DFT results

cubic diindium trioxide, F interstitial (F_i), charge -1, atom: In with 6 O at 2.15 to 2.32 Å and 1 F at 2.23 Å, 2.2 Å from the defect by HSE06 ΔSCF on r2SCAN geometries (remark: such values missed their lab check, which had only other elements) → core-level In 3d binding-energy shift (relative to the same site in the perfect crystal) -0.35 eV, core-level In 3d binding-energy shift (relative to the mean over In's sites in the perfect crystal) -0.34 eV
a-InGaZnO (In:Ga:Zn = 3:1:2), In atom (with a share of the trapped electrons; neighbours O at 2.27, 2.33 and 2.35 Å; nearest metal Zn at 3.32 Å; 1.66 Å from the defect) at an O vacancy (charge 0; the missing O was bonded to 2 In and 1 Ga; nearest metals In at 1.7 Å, In at 2.3 Å, Ga at 2.4 Å, Ga at 3.1 Å and Zn at 3.5 Å) by LAK ΔSCF on r2SCAN geometries (remark: not checked against measurements; a learned potential made the glass; it may ionize in a larger cell) → core-level In 3d binding-energy shift (relative to its element's mean in the defect-free film) -0.45 eV
amorphous In-Ga-Zn oxide (In:Ga:Zn = 4:2:3), In atom (neighbours O at 2.12, 2.12, 2.22, 2.23 and 2.41 Å; H at 1.78 Å; nearest metal Ga at 3.33 Å; 1.78 Å from the defect) at an O vacancy holding two H (charge 0; as two H on metals; the missing O was bonded to 3 In; nearest metals In at 2.0 Å, In at 2.2 Å, In at 2.3 Å, Ga at 3.0 Å and Zn at 3.1 Å) by r2SCAN ΔSCF (remark: not checked against measurements; a learned potential made the glass) → core-level In 3d binding-energy shift (relative to its element's mean in the defect-free film) 0.01 eV
amorphous In-Ga-Zn oxide (In:Ga:Zn = 3:2:1), In atom (neighbours O at 2.07, 2.10, 2.11, 2.13 and 2.34 Å; nearest metal Zn at 2.94 Å; 2.56 Å from the defect) at interstitial H (charge +1; as a hydroxyl; nearest metals In at 2.6 Å, Ga at 2.6 Å, In at 2.8 Å, In at 3.1 Å and In at 3.1 Å) by LAK ΔSCF on r2SCAN geometries (remark: not checked against measurements; a learned potential made the glass; includes a lasting rearrangement of the glass; without the cell's charged background, about 0.2 eV higher per unit of positive charge) → core-level In 3d binding-energy shift (relative to its element's mean in the defect-free film) 0.05 eV
a-InGaZnO (In:Ga:Zn = 1:3:2), In atom (neighbours O at 2.08, 2.13, 2.13, 2.14 and 2.16 Å; nearest metal Ga at 2.97 Å), sample 7, generated by quenching, no defect introduced by r2SCAN ΔSCF (remark: not checked against measurements; a learned potential made the glass) → core-level In 3d binding-energy shift (relative to its element's mean in the defect-free film) 0.14 eV
amorphous oxide of In and Ga in the atomic ratio 3:1, In atom (with a share of the trapped electrons; neighbours O at 2.12, 2.22, 2.24, 2.27 and 2.61 Å; nearest metal In at 2.79 Å; 5.37 Å from the defect) at an O vacancy holding one H (charge -1; as H on metal; the missing O was bonded to 3 In and 1 Ga; nearest metals Ga at 1.6 Å, In at 2.3 Å, In at 2.6 Å, In at 3.0 Å and In at 3.6 Å) by LAK ΔSCF on r2SCAN geometries (remark: not checked against measurements; a learned potential made the glass; it may ionize in a larger cell; metals trap two of the electrons, and in HSE06 such forms are almost never as stable as charge +1; without the cell's charged background, about 0.2 eV higher per unit of positive charge) → core-level In 3d binding-energy shift (relative to its element's mean in the defect-free film) -0.50 eV
low-density non-crystalline InGaZnO4 (mass density 5.53 g/cm³), In atom (with a share of the trapped electrons; neighbours O at 2.08, 2.12, 2.29 and 2.45 Å; nearest metal In at 2.75 Å; 1.55 Å from the defect) at an O vacancy (charge 0; the missing O was bonded to 2 In and 1 Ga; nearest metals In at 1.5 Å, In at 2.0 Å, Ga at 2.9 Å, Ga at 3.2 Å and In at 3.2 Å) by LAK ΔSCF on r2SCAN geometries (remark: not checked against measurements; a learned potential made the glass) → core-level In 3d binding-energy shift (relative to its element's mean in the defect-free film) -0.31 eV
a-InGaZnO (In:Ga:Zn = 2:1:1), In atom (with a share of the trapped electrons; neighbours O at 2.15, 2.20 and 2.36 Å; nearest metal Ga at 2.71 Å; 1.49 Å from the defect) at an O vacancy (charge 0; the missing O was bonded to 1 In and 2 Ga; nearest metals In at 1.5 Å, Ga at 1.7 Å, Ga at 2.8 Å, Zn at 3.2 Å and Zn at 3.3 Å) by HSE06 ΔSCF on r2SCAN geometries (remark: not checked against measurements; a learned potential made the glass) → core-level In 3d binding-energy shift (relative to its element's mean in the defect-free film) -0.17 eV
amorphous oxide of In and Zn in the atomic ratio 1:5, In atom (neighbours O at 2.09, 2.18, 2.20, 2.22, 2.24 and 2.25 Å; nearest metal Zn at 2.79 Å), sample 1, generated by quenching, no defect introduced by r2SCAN ΔSCF (remark: not checked against measurements; a learned potential made the glass) → core-level In 3d binding-energy shift (relative to its element's mean in the defect-free film) -0.29 eV
amorphous In-Zn oxide (In:Zn = 5:1), In atom (with a share of the trapped electrons; neighbours O at 2.08, 2.20, 2.21 and 2.28 Å; nearest metal Zn at 2.98 Å; 2.12 Å from the defect) at an O vacancy (charge 0; the missing O was bonded to 4 In; nearest metals In at 2.0 Å, In at 2.1 Å, In at 2.3 Å, In at 2.4 Å and In at 3.5 Å) by HSE06 ΔSCF on r2SCAN geometries (remark: not checked against measurements; a learned potential made the glass; it may ionize in a larger cell) → core-level In 3d binding-energy shift (relative to its element's mean in the defect-free film) -0.72 eV
a-InGaZnO (In:Ga:Zn = 2:1:3), In atom (with a share of the trapped electrons; neighbours O at 2.07, 2.19, 2.24 and 2.34 Å; nearest metal In at 2.98 Å; 3.42 Å from the defect) at an O vacancy holding one H (charge -1; as H on metal; the missing O was bonded to 2 In and 1 Zn; nearest metals Zn at 1.8 Å, In at 2.1 Å, In at 2.3 Å, In at 3.3 Å and In at 3.4 Å) by LAK ΔSCF on r2SCAN geometries (remark: not checked against measurements; a learned potential made the glass; metals trap two of the electrons, and in HSE06 such forms are almost never as stable as charge +1; includes a lasting rearrangement of the glass; without the cell's charged background, about 0.2 eV higher per unit of positive charge) → core-level In 3d binding-energy shift (relative to its element's mean in the defect-free film) -0.42 eV
a-InGaZnO (In:Ga:Zn = 4:1:1), In atom (neighbours O at 2.05, 2.05, 2.23 and 2.32 Å; H at 1.86 Å; nearest metal In at 3.14 Å; 1.86 Å from the defect) at an O vacancy holding two H (charge +2; as one H on metal and a hydroxyl; the missing O was bonded to 4 In; nearest metals In at 2.1 Å, In at 2.2 Å, In at 2.3 Å, In at 2.7 Å and In at 3.6 Å) by HSE06 ΔSCF on r2SCAN geometries (remark: not checked against measurements; a learned potential made the glass; includes a lasting rearrangement of the glass; without the cell's charged background, about 0.2 eV higher per unit of positive charge) → core-level In 3d binding-energy shift (relative to its element's mean in the defect-free film) 0.48 eV
a-InGaZnO (In:Ga:Zn = 10:1:1), In atom (neighbours O at 2.08, 2.14, 2.26 and 2.26 Å; H at 1.76 Å; nearest metal In at 3.26 Å; 1.76 Å from the defect) at interstitial H (charge -1; as H on metal; nearest metals In at 1.8 Å, In at 2.1 Å, Ga at 2.9 Å, In at 3.6 Å and In at 3.7 Å) by LAK ΔSCF on r2SCAN geometries (remark: not checked against measurements; a learned potential made the glass; usually not the lowest form at this charge; without the cell's charged background, about 0.2 eV higher per unit of positive charge) → core-level In 3d binding-energy shift (relative to its element's mean in the defect-free film) 0.20 eV
a-InGaZnO (In:Ga:Zn = 1:1:4), In atom (with a share of the trapped electrons; neighbours O at 2.08, 2.13 and 2.14 Å; nearest metal In at 2.66 Å; 4.4 Å from the defect) at interstitial H (charge -1; as a hydroxyl; nearest metals Zn at 2.2 Å, Zn at 2.3 Å, In at 2.5 Å, Zn at 2.7 Å and Zn at 2.9 Å) by r2SCAN ΔSCF (remark: not checked against measurements; a learned potential made the glass; metals trap two of the electrons, and in HSE06 such forms are almost never as stable as charge +1; includes a lasting rearrangement of the glass; without the cell's charged background, about 0.2 eV higher per unit of positive charge) → core-level In 3d binding-energy shift (relative to its element's mean in the defect-free film) -0.26 eV
amorphous oxide of In and Ga in the atomic ratio 1:1, In atom (with a share of the trapped electrons; neighbours O at 2.02, 2.16, 2.38 and 2.53 Å; nearest metal In at 2.94 Å; 1.75 Å from the defect) at an O vacancy (charge 0; the missing O was bonded to 4 In; nearest metals In at 1.7 Å, In at 2.1 Å, In at 2.5 Å, In at 2.6 Å and Ga at 3.8 Å) by HSE06 ΔSCF on r2SCAN geometries (remark: not checked against measurements; a learned potential made the glass; includes a lasting rearrangement of the glass) → core-level In 3d binding-energy shift (relative to its element's mean in the defect-free film) -0.76 eV
a-InGaZnO (In:Ga:Zn = 1:4:1), In atom (neighbours O at 2.09, 2.17, 2.21, 2.31 and 2.32 Å; H at 1.86 Å; nearest metal Ga at 2.91 Å; 1.86 Å from the defect) at interstitial H (charge -1; as H on metal; nearest metals In at 1.9 Å, In at 2.0 Å, Zn at 2.8 Å, In at 2.9 Å and Ga at 3.2 Å) by r2SCAN ΔSCF (remark: not checked against measurements; a learned potential made the glass; usually not the lowest form at this charge; without the cell's charged background, about 0.2 eV higher per unit of positive charge) → core-level In 3d binding-energy shift (relative to its element's mean in the defect-free film) -0.08 eV
a-InGaZnO (In:Ga:Zn = 5:1:6), In atom (with a share of the trapped electrons; neighbours O at 2.14, 2.17, 2.19 and 2.46 Å; nearest metal Zn at 2.54 Å; 1.52 Å from the defect) at an O vacancy (charge 0; the missing O was bonded to 1 In and 3 Zn; nearest metals In at 1.5 Å, Zn at 1.5 Å, Zn at 2.4 Å, Zn at 2.9 Å and In at 3.5 Å) by LAK ΔSCF on r2SCAN geometries (remark: not checked against measurements; a learned potential made the glass; it may ionize in a larger cell) → core-level In 3d binding-energy shift (relative to its element's mean in the defect-free film) -0.54 eV
amorphous oxide of In and Ga in the atomic ratio 2:1, In atom (neighbours O at 2.17, 2.23, 2.23, 2.25 and 2.29 Å; H at 1.86 Å; nearest metal In at 3.19 Å; 1.86 Å from the defect) at an O vacancy holding two H (charge 0; as two H on metals; the missing O was bonded to 4 In; nearest metals In at 2.1 Å, In at 2.2 Å, In at 2.6 Å, In at 2.6 Å and In at 3.5 Å) by r2SCAN ΔSCF (remark: not checked against measurements; a learned potential made the glass) → core-level In 3d binding-energy shift (relative to its element's mean in the defect-free film) 0.17 eV
amorphous HfO2 on amorphous InGa3Zn2O8, In atom (bonded to 5 O at 2.06 to 2.22 Å; 2.2 Å from the defect's centre; 1.0 Å into the amorphous InGa3Zn2O8 from the interface) at an O vacancy (charge +2; 2.5 Å into the amorphous InGa3Zn2O8 from the interface) in a stack by PBEsol ΔSCF on HSE06 geometries (remark: atoms' shifts narrowly missed their lab check; one small model of the interface; includes a wider rearrangement of the stack) → core-level In 3d binding-energy shift (relative to the mean line inside the amorphous InGa3Zn2O8 without the defect) 0.45 eV, initial-state part of the In 3d shift (relative to the mean line inside the amorphous InGa3Zn2O8 without the defect) 0.55 eV, final-state (screening) part of the In 3d shift (relative to the mean line inside the amorphous InGa3Zn2O8 without the defect) -0.10 eV
amorphous oxide of In and Zn in the atomic ratio 1:1, In atom (with a share of the trapped electrons; neighbours O at 2.05, 2.18 and 2.22 Å; nearest metal In at 2.95 Å; 3.88 Å from the defect) at interstitial H (charge -1; as a hydroxyl; nearest metals In at 2.6 Å, In at 2.6 Å, Zn at 2.7 Å, In at 2.7 Å and In at 2.9 Å) by HSE06 ΔSCF on r2SCAN geometries (remark: not checked against measurements; a learned potential made the glass; it may ionize in a larger cell; metals trap two of the electrons, and in HSE06 such forms are almost never as stable as charge +1; without the cell's charged background, about 0.2 eV higher per unit of positive charge) → core-level In 3d binding-energy shift (relative to its element's mean in the defect-free film) -0.24 eV
cubic indium monophosphide (F-43m), H interstitial (H_i), charge -1, atom: In with 1 H at 2.06 Å and 4 P at 2.56 to 2.74 Å, 2.1 Å from the defect by r2SCAN ΔSCF (remark: such values missed their lab check, which had only other elements; one k-point can split like atoms by about 0.3 eV) → core-level In 3d binding-energy shift (relative to the perfect crystal) -0.60 eV, initial-state part of the In 3d shift (relative to the perfect crystal) -0.60 eV, final-state (screening) part of the In 3d shift (relative to the perfect crystal) 0.00 eV
amorphous oxide of In and Zn in the atomic ratio 1:3, In atom (with a share of the trapped electrons; neighbours O at 2.17, 2.18, 2.18 and 2.28 Å; nearest metal Zn at 2.86 Å; 1.93 Å from the defect) at an O vacancy (charge 0; the missing O was bonded to 2 In and 2 Zn; nearest metals Zn at 1.6 Å, Zn at 1.8 Å, In at 1.9 Å, In at 2.8 Å and Zn at 2.9 Å) by LAK ΔSCF on r2SCAN geometries (remark: not checked against measurements; a learned potential made the glass) → core-level In 3d binding-energy shift (relative to its element's mean in the defect-free film) 0.04 eV
amorphous In-Ga-Zn oxide (In:Ga:Zn = 2:1:2), In atom (neighbours O at 2.08, 2.13, 2.19, 2.26, 2.28 and 2.29 Å; nearest metal Ga at 3.00 Å; 3.1 Å from the defect) at interstitial H (charge +1; as a hydroxyl; nearest metals Ga at 2.3 Å, Ga at 2.3 Å, Zn at 2.7 Å, In at 2.8 Å and Zn at 3.0 Å) by HSE06 ΔSCF on r2SCAN geometries (remark: not checked against measurements; a learned potential made the glass; without the cell's charged background, about 0.2 eV higher per unit of positive charge) → core-level In 3d binding-energy shift (relative to its element's mean in the defect-free film) -0.10 eV
amorphous Al2O3 on an amorphous InGaZnO4 substrate, In atom (bonded to 4 O at 2.07 to 2.25 Å; 2.3 Å from the defect's centre; 5.9 Å into the amorphous InGaZnO4 from the interface) at an O vacancy (charge +2; 6.4 Å into the amorphous InGaZnO4 from the interface) in a stack by HSE06 ΔSCF (remark: atoms' shifts narrowly missed their lab check; one small model of the interface; includes a wider rearrangement of the stack; atoms move off their sites; the defect has rebonded away from its first site) → core-level In 3d binding-energy shift (relative to the same atom without the defect) 0.93 eV